Computed values

rhombohedral CsLaTe₂ (R3̄m, #166); the RPA on a reaction (on r2SCAN's orbitals); ΔE_RPA for decomposition releasing Te(s) 2.94 eV per Te atom